crystal & space group & case & theory & remark & result \\
\hline
Mg7Pt2Au2 & Imm2 & Li substituting for Mg (next to 1 Au, 8 Mg and 3 Pt), 7.14% Li & r2SCAN+D3(BJ) & - & near-Fermi-level density of states (DOS, window half-width ≈ 0.4 eV) 0.318 states/eV per atom \\
tetragonal Zn2CdMgS4 & I-42m & mercury at the zinc position, 1/8 substitution & DFT-LDA & doubtful: it includes the strain energy of another functional's geometry & substitutional energy 1.27 eV \\
triclinic As2OS2 & P1 & neutral oxygen vacancy (site 2 of 2), 30-atom supercell & HSE06+D3(BJ) & - & computed maximum gap around the Fermi energy 1.831 eV; computed HOMO-LUMO energy gap ΔEHL 1.831 eV \\
tetragonal ordered Pt2Ge0.5Si0.5 & P4/mmm & - & r2SCAN meta-GGA & - & near-Fermi-level density of states (DOS, window half-width ≈ 0.4 eV) 0.256 states/eV per atom \\
monoclinic Cu2Au6Ag2Mn & C2/m & - & DFT-LDA & - & near-Fermi-level density of states (DOS, window half-width ≈ 0.4 eV) 0.308 states/eV per atom; degree of spin polarisation around EF -10.90 %; highest spin moment of any atom 3.886 μB \\
double perovskite MoLa2LiO6 & - & neutral molybdenum vacancy, 40-atom cell, chemical potentials of the pure elements & DFT (PBEsol) & - & formation enthalpy 6.37 eV \\
tetragonal Cu2PS4 & I-42m & arsenic at the phosphorus position, 1/8 substitution & DFT (PBEsol) & - & substitutional energy 0.97 eV \\
rhombohedral Mn3N2(0001) slab & R-3c & 6.8 Å thick & DFT-LDA & - & total magnetic moment per atom 0.92 μB/atom \\